Simulation summary

Mo2NbVSe8 (space group Pmm2, orthorhombic) | rev-vdW-DF2 (remark: doubtful: it includes the strain energy of another functional's geometry) | formation energy referenced to the Pmma phases of MoVSe4 and MoNbSe4 2.310 meV per atom